Simulation summary

We ran DFT-r2SCAN on a Cu11NiGe3Sb(001) slab (P2_1/m) (spin-paired calculation) and found that its work function φ is 4.50 eV.
When a Ti4N5(2-21) slab (P-1) is calculated with DFT-r2SCAN, the work function φ is 3.74 eV.